DFT results

When Ru_5 cluster on monolayer MoSe2 (prior to any reaction with the substrate) is calculated with rev-vdW-DF2 (remark: the same calculation in r2SCAN+rVV10 missed its lab check; the flat form isn't level), the energy of the heaped or upright form less the flat-lying form is -1.32 eV.